First-principles data

Within TASK, V on Si's site with added H near the interface of nitrided SiO2 on the polar faces of 4H-SiC (interface 1, nitrided SiO₂ against the Si face ((0001)) of 4H-SiC, 3.1 Å into the 4H-SiC) (remark: one site in one model; shallow levels aren't counted) is found to have an equilibrium defect charge at EF − EV = 0, referenced to the 4H-SiC valence band of 2 e and a stable charge state at the CBM of 4H-SiC of -2 e. C on Si's site near the interface of Al2O3 on 4H-SiC(0001) (3.4 Å into the 4H-SiC from interface 1, the Si face, (0001), of 4H-SiC against Al2O3, at a site bonded to 4 C) was studied in HISS (remark: one site in one model; shallow levels aren't counted), where its equilibrium defect charge at EF − EV = 0, referenced to the 4H-SiC valence band equals 1 e and its stable charge state at the CBM of 4H-SiC equals 0.00 e.